Rh₂ZrGe [Cmcm]; r²SCAN; Ge 4p PDOS per atom integrated over occupied states 2.8; occupied Ge 4p band centre relative to EF -4.00 eV
C16H15ClN2OS [P-1]; r2SCAN+rVV10; mean net atomic charge of C from Bader analysis 0.15 e; mean net atomic charge of H from Bader analysis 0.11 e; mean net atomic charge of O from Bader analysis -1.21 e; mean net atomic charge of N from Bader analysis -1.32 e; mean net atomic charge of S from Bader analysis -0.01 e; mean net atomic charge of Cl from Bader analysis -0.25 e
Y₃Zn [Cmcm]; r²SCAN; magnetic moment per atom 0.0 μB/atom
C₁₅H₁₃NO₅S [P1̄]; r2SCAN+rVV10; calculated direct gap Eg^dir 1.73 eV